Crystal; Symmetry; System; Theory; Result
rhombohedral Sc2(CN2)3; R32, #155; -; r²SCAN; static dielectric constant ε0 11.1
orthorhombic PtBr2; Pnnm, #58; -; HSE; calculated direct band gap 2.60 eV
LiHf2N3; Immm; -; GGA-PBE; "mass density 7.50 g/cm³; formation energy ΔEcp relative to the most competing phases 21 meV atom⁻¹; energy of cohesion 6.46 eV atom⁻¹"
cubic LiSn3; F-43m, #216; element: Li; PBEsol, harmonic; "lowest non-acoustic phonon frequency at Γ using the PBEsol functional (negative values denote imaginary modes) 27 1/cm; highest zone-centre vibrational frequency in PBEsol neglecting LO–TO splitting 432 1/cm; lowest cell-doubling zone-boundary phonon frequency from PBEsol (imaginary frequencies given as negative) 26 1/cm; most negative imaginary-mode wavenumber calculated with the PBEsol functional (0 if none) 0 1/cm; maximum lattice vibrational frequency at the PBEsol level 435 1/cm; average phonon wavenumber in GGA-PBEsol 141 1/cm"
BaCdAsI; P-3m1; -; r²SCAN+rVV10; "mass density 5.37 g/cm³; formation energy ΔEcp relative to the most competing phases 72 meV atom⁻¹; energy of cohesion 3.23 eV atom⁻¹"
orthorhombic Bi2O2(TeO3); Aem2, #39; -; r²SCAN+D4; "frequency of the lowest Γ-point optical mode 31 1/cm; maximum phonon frequency ω_max at Γ (with NAC) 769 1/cm; smallest principal static dielectric constant 16.62"
La2ZnGe6; Amm2; -; r²SCAN; "majority-minus-minority spin polarisation of the current 0.0 %; minimum directional plasma frequency 2.00 eV; max. eigenvalue of the ωp tensor 4.41 eV; bulk resistivity times mean free path, ρ0λ 25.8 10⁻¹⁶ Ω m²; minimum ρλ over the transport axes 17.8 10⁻¹⁶ Ω m²; ρ0λ along the worst transport axis 60.7 10⁻¹⁶ Ω m²"
rhombohedral NaAsP2Se3S3; R3, #146; -; r²SCAN; "mass density 3.27 g/cm³; formation energy ΔEcp relative to the most competing phases 8 meV atom⁻¹; energy of cohesion 3.12 eV atom⁻¹"
orthorhombic Na2LiI3; Cmc2_1, #36; -; r²SCAN+rVV10; "mass density 3.24 g/cm³; formation energy ΔEcp relative to the most competing phases 63 meV atom⁻¹; energy of cohesion 2.75 eV atom⁻¹"
tetragonal Be2SiS4; I-4, #82; -; r²SCAN; "conduction-band density of states effective mass 0.44 mₑ; minimum directional electron effective mass 0.31 mₑ; largest principal value of the conduction-band effective mass tensor 0.93 mₑ; energy of the next band above the CBM at the same k-point, relative to the CBM 1.00 eV; density of states effective mass of holes mdh 6.37 mₑ; mh* along the lightest direction 0.90 mₑ"
rhombohedral BeNiF6; R-3, #148; -; r²SCAN, harmonic; "min ω_opt(Γ) (r2SCAN, < 0 if imaginary) 169 1/cm; highest optical phonon frequency at the Gamma point calculated with r2SCAN without LO/TO splitting 643 1/cm; ω_min at cell-doubling q-points (r2SCAN, negative if imaginary) 125 1/cm; max. imag. phonon freq. (r2SCAN, listed as negative, 0 if none) 0 1/cm; highest r2SCAN phonon frequency 711 1/cm; centre of gravity of the r²SCAN vibrational density of states 360 1/cm"
hexagonal Ba5Zn2Al3Pb; P-6m2, #187; -; r²SCAN; formation energy per atom -0.42 eV atom⁻¹